{"formula": "Mn₂FeO₃", "sg": "Ibam", "xc": "r2SCAN meta-GGA", "volume [Å³ per atom]": 12.9}
{"formula": "Y2FeMoO6", "sg": "P21/c", "xc": "r²SCAN+U", "volume [Å³ per atom]": 11.9}